beryllium telluride (BeTe) [F-43m], biaxial ε_∥ = +0.8%, (001) plane; GFN1-xTB (tight binding); energy relative to the unstrained structure: 1.294 meV per atom; average of the two in-plane principal stresses (tension taken as positive): 1.212 GPa
layered lithium niobite, biaxial ε_∥ = +0.75%, (0001) plane; DFT (LDA); energy relative to the unstrained structure: 1.738 meV per atom; average of the two in-plane principal stresses (tension taken as positive): 4.258 GPa
L12 TiPd3 [Pm-3m], -1.6% uniaxial strain along [001]; SevenNet-0 (machine-learned potential); energy relative to the unstrained structure: 1.195 meV per atom; applied uniaxial stress (σ > 0 for tension): -1.552 GPa
wurtzite zinc sulfide, biaxial ε_∥ = +1.5%, (0001) plane; DFT (PBE); energy relative to the unstrained structure: 3.901 meV per atom; average of the two in-plane principal stresses (tension taken as positive): 2.057 GPa
silicon carbide (SiC) [P3m1], biaxial ε_∥ = +0.75%, (0001) plane; r2SCAN+D4; energy relative to the unstrained structure: 2.008 meV per atom; average of the two in-plane principal stresses (tension taken as positive): 4.288 GPa
t-zirconia, biaxial ε_∥ = +2%, (001) plane; PET-OMat-S (machine-learned potential); energy relative to the unstrained structure: 14.61 meV per atom; average of the two in-plane principal stresses (tension taken as positive): 9.770 GPa
rock salt lead selenide, biaxial ε_∥ = -1%, (111) plane; PET-MAD-S 1.6 (machine-learned potential); energy relative to the unstrained structure: 0.975 meV per atom; average of the two in-plane principal stresses (tension taken as positive): -0.550 GPa
MgZnSSe [P3m1], -1.5% biaxial strain in the (0001) plane, other dimensions held; PET-OMat-S (machine-learned potential); energy relative to the unstrained structure: 4.129 meV per atom; average of the two in-plane principal stresses (tension taken as positive): -1.954 GPa